Q: What does HSE06 on r2SCAN+rVV10 geometries give for the 180° wall between polar domains on the (31-40) plane of wurtzite ZnS (kinked IDB*, kink spacing 3½ cells, migrating by kink motion, +4% biaxial strain perpendicular to the polar axis) (remark: not checked against measurements)?
A: The γ_DW is 107.4 mJ/m² and the domain-wall motion barrier per unit wall area is 49.6 mJ/m².

Task: estimate the CCSD(T)//ωB97X-D3(BJ) result for the gas-phase dissociative electron attachment e⁻ + AlMe(NH2) → Al(NH2) + CH3⁻ (remark: not checked against measurements).
Answer: minimum energy thermochemically required for the reaction at 0 K 1.56 eV

Task: estimate the HSE06 on r2SCAN+rVV10 geometries result for Pca2_1 Hf0.5Zr0.5O2:(Al,Ga) with 6.25% Al and 6.25% Ga on the cation sublattice and 3.12% charge-compensating V_O on the O sublattice (fully relaxed, one Hf14Zr14Al2Ga2O62 SQS, uniform shift-across (SA) switching path through Pbcm, O passing through the cation planes) (remark: not checked against measurements; the polar phase is strongly distorted; includes an atom's hop to another site).
Answer: ferroelectric switching energy barrier 164.6 meV per formula unit

Task: estimate the LAK on r2SCAN geometries result for an O atom (bonded to 1 In and 2 Ga; 3.11 Å from the defect) at an O vacancy holding one H (charge +1; as H on metal; the missing O was bonded to 1 In and 2 Ga; nearest metals Ga at 1.8 Å, In at 2.2 Å, Ga at 2.3 Å, Ga at 3.4 Å and Ga at 3.7 Å) in a-In-Ga-O (cation ratio In:Ga = 1:5) (remark: such values missed their lab check; a learned potential made the glass).
Answer: ¹⁷O quadrupolar coupling constant C_Q 4.32 MHz